Simulation summary

thermal ALD of Ir on Ir(111) from Ir(acac)3, then O2, then CH3OH, doses: 10 Pa for 2 s then 100 Pa for 10 s then 100 Pa for 10 s, with 5 s purges, acac: acetylacetonate / a mean-field microkinetic model on r2SCAN+rVV10//rev-vdW-DF2 (worse than guessing on published processes) (remark: this model missed its lab check; the model has no sink for the precursor's carbon, so any that stays limits growth; no growth of Ir, with solid C favoured; that may be false, as this functional puts deposition too far uphill) / net Ir growth per cycle (100 °C) 0.024 atoms/nm²